Simulation summary

With DFT (PBEsol), we obtain for the (11-20) facet of Ti2RhN (space group R-3m) (7.3 Å film) a computed band gap of 0.00 eV.
With DFT (PBEsol), we obtain for CuCNS (space group Cmc21) a computed band gap of 1.83 eV. When CuCNS (phase not stated) is measured, the band gap is 3.6 eV.
Calculations on a sheet of Sn2Se3 (space group P-3m1) (2 layers) with r2SCAN+D3(BJ) yield a computed band gap of 0.00 eV.
Calculations on CrAl3 (space group P63/mmc) with PBEsol+DMFT yield a computed band gap of 0.00 eV.
Calculations on the (110) facet of Mn2FeGe (space group F-43m) (8.0 Å film) with HISS yield a computed band gap of 0.00 eV.
Calculations on a sheet of PbAt2 (space group R-3m) (1 layer) with hybrid DFT (HSE06) yield a computed band gap of 2.69 eV.
Calculations on the (10-10) facet of ScAu5 (space group P-62m) (17.3 Å film) with WC yield a computed band gap of 0.00 eV.
With optB86b-vdW, we obtain for the (110) facet of Mg2SeTe (space group I-42d) (8.8 Å film) a computed band gap of 2.49 eV.
With DFT (r2SCAN), we obtain for Ni3Al3Ga (space group R-3m) a computed band gap of 0.00 eV.
With hybrid DFT (HSE06), we obtain for the (100) facet of CoVS3 (space group P21/m) (17.5 Å film) a computed band gap of 0.00 eV.
With DFT-LDA, we obtain for Ag6ZnGa5 (space group C2/m) a computed band gap of 0.00 eV.
Calculations on the (110) facet of WO2 (space group Fm-3m) (6.9 Å film) with OFR2 yield a computed band gap of 0.00 eV.
With hybrid DFT (HSE06), we obtain for the (10-11) facet of Ga2Al3 (space group R-3m) (5.0 Å film) a computed band gap of 0.00 eV.
Calculations on the (11-20) facet of RuNi2Cu (space group P-6m2) (5.1 Å film) with hybrid DFT (HSE06) yield a computed band gap of 0.00 eV.
With HSE03, we obtain for the (110) facet of Ta2CN (space group Cmc21) (4.1 Å film) a computed band gap of 0.00 eV.
With hybrid DFT (HSE06), we obtain for a (010) film of ScAsTe (about 8 Å thick (on the ordered crystal's own axes), with P for the outermost As) a computed band gap of 0.46 eV.